Calculated properties

Within PBEsol, Al1 Au2 Hf1 [No. 225] is found to have a density of states within about 0.2 eV of the Fermi level of 0.307 states/eV per atom, a shear modulus (Hill average) of 25.49 GPa, a Young's modulus (Hill average) of 72.61 GPa, an elastic constant C11 of 175.2 GPa, an elastic constant C12 of 152.4 GPa and an elastic constant C44 of 43.27 GPa.